DFT results

r2SCAN predicts that the (0 0 1) face of Al1 Ga1 Ni1 O4 [Imma] has an adsorption energy of the undissociated H2 molecule with the r²SCAN meta-GGA of -0.36 eV. r2SCAN gives the (10-12) face of La3 S1 Te2 [P-3m1] an adsorption energy of the undissociated H2 molecule with the r²SCAN meta-GGA of -0.12 eV. r2SCAN predicts that the (2 0 -1) face of Co1 In2 La6 [C2/m] has an adsorption energy of the undissociated H2 molecule with the r²SCAN meta-GGA of -0.20 eV. r2SCAN gives the (1 1 0) face of Os1 Ta8 [I4/mmm] an adsorption energy of the undissociated H2 molecule with the r²SCAN meta-GGA of -0.26 eV.